Computed values

GaBP₂ (space group P3m1, No. 156) (under biaxial strain of +0.8% in the (0001) plane) was studied in PBEsol (remark: without LO-TO splitting), where its top zone-centre optical mode equals 704 cm-1.